Calculated properties

With r²SCAN+D3(BJ), we obtain for Bi4Sb4Se6TeS5 (Pm) (remark: doubtful: it includes the strain energy of another functional's geometry) a formation energy referenced to the R3m phases of Bi<sub>2</sub>Sb<sub>2</sub>Se<sub>3</sub>Te<sub>3</sub> and Bi<sub>2</sub>Sb<sub>2</sub>Se<sub>3</sub>S<sub>3</sub> of 7.467 meV atom⁻¹.